{"compound": "rhombohedral ordered Mg₀.₂₅Cd₀.₇₅Cl₂", "space_group": "R3̄m, no. 166", "method": "r2SCAN+rVV10", "splitting of the top two valence bands [eV]": 0.00}
{"compound": "RbCuIn2Br8", "space_group": "R-3", "method": "r2SCAN+rVV10", "splitting of the top two valence bands [eV]": 0.00}
{"compound": "C19H14N2", "space_group": "P-1", "method": "r2SCAN+rVV10", "splitting of the top two valence bands [eV]": 0.13}
{"compound": "Sr5CrN5", "space_group": "C2/m", "method": "DFT-r2SCAN", "splitting of the top two valence bands [eV]": 0.74}
{"compound": "triclinic C₄H₁₄MoN₂S₄", "space_group": "P1̄, no. 2", "method": "r2SCAN+rVV10", "splitting of the top two valence bands [eV]": 0.02}
{"compound": "triclinic TlH₂PO₄", "space_group": "P1̄, no. 2", "method": "DFT-r2SCAN", "splitting of the top two valence bands [eV]": 0.00}
{"compound": "monoclinic Cd₃Ga₂Te₆", "space_group": "C2, no. 5", "method": "r2SCAN+rVV10", "splitting of the top two valence bands [eV]": 0.01}
{"compound": "tetragonal Hf₂Ni₂GaSb", "space_group": "I4̄2d, no. 122", "method": "DFT-r2SCAN", "splitting of the top two valence bands [eV]": 0.00}
{"compound": "monoclinic LiTlTc₂O₈", "space_group": "C2/m, no. 12", "method": "DFT-r2SCAN", "splitting of the top two valence bands [eV]": 0.53}
{"compound": "monoclinic Rb₂Sr₂US₆", "space_group": "C2/m, no. 12", "method": "r2SCAN+rVV10", "splitting of the top two valence bands [eV]": 0.20}
{"compound": "C10H12Cl2O4", "space_group": "P21/c", "method": "r2SCAN+rVV10", "splitting of the top two valence bands [eV]": 0.00}
{"compound": "monoclinic C₁₀H₂F₄", "space_group": "P2₁/c, no. 14", "method": "r2SCAN+rVV10", "splitting of the top two valence bands [eV]": 0.00}
{"compound": "monoclinic CsIn₅Br₆", "space_group": "C2/m, no. 12", "method": "r2SCAN+rVV10", "splitting of the top two valence bands [eV]": 0.58}
{"compound": "orthorhombic Tl₃PbBr₅", "method": "r2SCAN+rVV10", "splitting of the top two valence bands [eV]": 0.00}
{"compound": "monoclinic ThSn₂O₆", "space_group": "C2/m, no. 12", "method": "DFT-r2SCAN", "splitting of the top two valence bands [eV]": 0.11}
{"compound": "monoclinic Rb₆AuBr₅", "space_group": "C2/m, no. 12", "method": "r2SCAN+rVV10", "splitting of the top two valence bands [eV]": 0.71}
{"compound": "orthorhombic Sr₃As₂", "space_group": "Pnma, no. 62", "method": "r2SCAN+rVV10", "splitting of the top two valence bands [eV]": 0.00}
{"compound": "trigonal Pr₂O₂(CN₂)", "space_group": "P3̄m1, no. 164", "method": "DFT-r2SCAN", "splitting of the top two valence bands [eV]": 0.00}
{"compound": "alpha-Li₂ZnGeS₄", "method": "DFT-r2SCAN", "splitting of the top two valence bands [eV]": 0.01}
{"compound": "cubic Ca₃P₂", "space_group": "Ia3̄, no. 206", "method": "r2SCAN+rVV10", "splitting of the top two valence bands [eV]": 0.00}
{"compound": "trigonal RbSrDyCl₆", "space_group": "P3̄1c, no. 163", "method": "r2SCAN+rVV10", "splitting of the top two valence bands [eV]": 0.00}
{"compound": "triclinic C₉H₆N₂OS₂", "space_group": "P1̄, no. 2", "method": "r2SCAN+rVV10", "splitting of the top two valence bands [eV]": 0.09}
{"compound": "Pb2Pd(SeO3)2Cl2", "space_group": "P21/c", "method": "DFT-r2SCAN", "splitting of the top two valence bands [eV]": 0.10}
{"compound": "triclinic C₃H₁₂N₁₂O₂", "space_group": "P1̄, no. 2", "method": "r2SCAN+rVV10", "splitting of the top two valence bands [eV]": 0.00}